{"compound": "zinc-blende GaAs", "space_group": "F-43m", "system": "interstitial Mg, in the lowest form on its migration path", "method": "DFT-r2SCAN", "remark": "a rival form or path lies close; this method missed its lab check", "Ω_rel for q = +2 with EF at the valence-band maximum [Å3]": 21.6, "relaxation volume (charge state +2, electron reservoir at the CBM) [Å3]": 57.1}
{"compound": "bixbyite In2O3", "system": "Co_In, ground-state configuration in each charge state", "method": "DD-r2SCAN", "remark": "not checked against measurements", "Ω_rel for q = -1 with EF at the valence-band maximum [Å3]": -3.2, "relaxation volume (charge state -1, electron reservoir at the CBM) [Å3]": -8.9}
{"compound": "baddeleyite (ZrO2)", "system": "(H_i + Mg_Zr) complex, ground-state configuration in each charge state", "method": "DD-r2SCAN", "remark": "not checked against measurements", "Ω_rel for q = -1 with EF at the valence-band maximum [Å3]": 1.7, "relaxation volume (charge state -1, electron reservoir at the CBM) [Å3]": 1.4, "biaxial strain coefficient of the formation energy ((001) plane, tensile strain positive) in charge state -1, Fermi energy at the valence-band maximum [meV/%]": -20, "rate of change of formation energy with axial tensile strain, stress applied along [100] only, charge -1, electron chemical potential at the valence band maximum [meV/%]": -63}
{"compound": "face-centered cubic Pt", "system": "In_Pt", "method": "DFT-PBEsol", "remark": "this method missed its lab check", "Ω_rel [Å3]": 3.5, "rate of change of formation energy with (111) in-plane biaxial tensile strain [meV/%]": -49, "slope of defect formation energy vs. axial tensile strain, uniaxial stress in the [100] direction [meV/%]": -11}
{"compound": "rutile SnO2", "space_group": "P42/mnm, #136", "system": "Al_Sn, ground-state configuration in each charge state", "method": "DD-r2SCAN", "remark": "not checked against measurements", "Ω_rel for q = -1 with EF at the valence-band maximum [Å3]": -7.1, "relaxation volume (charge state -1, electron reservoir at the CBM) [Å3]": -15.7, "biaxial strain coefficient of the formation energy ((001) plane, tensile strain positive) in charge state -1, Fermi energy at the valence-band maximum [meV/%]": 83, "rate of change of formation energy with axial tensile strain, stress applied along [100] only, charge -1, electron chemical potential at the valence band maximum [meV/%]": 16}
{"compound": "4H-SiC", "system": "(V_C + Cl_C) complex, ground-state configuration in each charge state", "method": "DFT-r2SCAN", "remark": "not checked against measurements", "Ω_rel for q = +3 with EF at the valence-band maximum [Å3]": 9.6, "relaxation volume (charge state +3, electron reservoir at the CBM) [Å3]": 10.7, "biaxial strain coefficient of the formation energy ((001) plane, tensile strain positive) in charge state +3, Fermi energy at the valence-band maximum [meV/%]": -171, "lowest slope of formation energy vs. tensile strain among defect orientations, uniaxial stress along [100], charge +3, Fermi level at the valence band maximum [meV/%]": -99, "strain coefficient of the formation energy (tension positive) for uniaxial loading along [100] with free lateral relaxation, most positive over orientations, charge +3, Fermi level at EV [meV/%]": -53}
{"compound": "beta-Ga2O3", "space_group": "C2/m, #12", "system": "Ge_Ga, ground-state configuration in each charge state", "method": "DFT-r2SCAN", "remark": "not checked against measurements", "Ω_rel for q = +1 with EF at the valence-band maximum [Å3]": -1.0, "relaxation volume (charge state +1, electron reservoir at the CBM) [Å3]": 6.3, "biaxial strain coefficient of the formation energy ((001) plane, tensile strain positive) in charge state +1, Fermi energy at the valence-band maximum [meV/%]": 13, "rate of change of formation energy with axial tensile strain, stress applied along [100] only, charge +1, electron chemical potential at the valence band maximum [meV/%]": 3}
{"compound": "rock-salt MgO", "system": "(V_O + N_O) complex, ground-state configuration in each charge state", "method": "DFT-r2SCAN", "remark": "not checked against measurements", "Ω_rel for q = +1 with EF at the valence-band maximum [Å3]": 7.5, "relaxation volume (charge state +1, electron reservoir at the CBM) [Å3]": 17.3, "biaxial strain coefficient of the defect formation energy ((001) plane, tensile positive), lowest value over all orientations, charge state +1, Fermi energy at the valence-band edge [meV/%]": -119, "max. slope of formation energy vs. (001) biaxial tensile strain across orientational variants of the defect, q = +1, EF = VBM [meV/%]": -85, "lowest slope of formation energy vs. tensile strain among defect orientations, uniaxial stress along [110], charge +1, Fermi level at the valence band maximum [meV/%]": -57, "strain coefficient of the formation energy (tension positive) for uniaxial loading along [110] with free lateral relaxation, most positive over orientations, charge +1, Fermi level at EV [meV/%]": -23}